First-principles data

Formula; Case; Theory; Remark; Result
amorphous indium-gallium oxide (1:5 In:Ga); Ga atom (bonded to 5 O at 1.88 to 2.01 Å), sample 8, generated by quenching, no defect introduced; r2SCAN with semicore states; "such values missed their lab check; a learned potential made the glass; the sign means little, as η is near 1"; C_Q (e²qQ/h) of ⁷¹Ga 14.1 MHz
amorphous InGaZnO_x (In/Ga/Zn molar ratio 2/3/1); "Ga atom (bonded to 4 O; 3.39 Å from the defect) at an O vacancy holding one H (charge -1; as H on metal; the missing O was bonded to 2 In, 1 Ga and 1 Zn; nearest metals In at 1.7 Å, Zn at 2.2 Å, Ga at 2.3 Å, In at 3.1 Å and Ga at 3.4 Å)"; DFT-r2SCAN; "such values missed their lab check; a learned potential made the glass; it may ionize in a larger cell; metals trap two of the electrons, and in HSE06 such forms are almost never as stable as charge +1"; "C_Q (e²qQ/h) of ⁷¹Ga 10.0 MHz; η_Q 0.68"
amorphous Ga₂O₃ (a-Ga₂O₃); Ga atom (bonded to 4 O at 1.82 to 1.86 Å) (the higher in coupling of 2 such), sample 6, generated by quenching, no defect introduced; LAK on r2SCAN geometries; "such values missed their lab check; a learned potential made the glass"; C_Q (e²qQ/h) of ⁷¹Ga -10.0 MHz
amorphous gallium-zinc oxide (1:1 Ga:Zn); Ga atom (bonded to 4 O at 1.81 to 1.90 Å) (the 2nd highest in coupling of 3 such), sample 3, generated by quenching, no defect introduced; r2SCAN with semicore states; "such values missed their lab check; a learned potential made the glass; the sign means little, as η is near 1"; C_Q (e²qQ/h) of ⁷¹Ga 16.8 MHz